Q: What does the study of doping limits (r²SCAN, against HSE06's band edges) give for ThBe$_{4}$O$_{6}$ in I$\bar{4}$2m, no. 121?
A: The lowest Fermi level attainable by p-type doping, referenced to the VBM is 0.66 eV.

Task: estimate the r²SCAN+rVV10 result for the Ba$_{2}$KPCl$_{2}$ (01$\bar{1}$2) surface in P$\bar{3}$m1, no. 164.
Answer: electron affinity χ from a semilocal functional 1.51 eV and semilocal ionisation potential IP = E$_{vac}$ − E$_{V}$ 3.12 eV

Q: What does an optimally tuned hybrid (PBE-based, with a spin-orbit correction) give for indium arsenate in Cmcm, no. 63?
A: The excess of the minimum direct energy gap over E$_{g}$ as predicted by the optimally tuned hybrid is 0.17 eV.

Task: estimate the r²SCAN result for ReB in P$\bar{6}$m2, no. 187.
Answer: heat of formation -0.32 eV per atom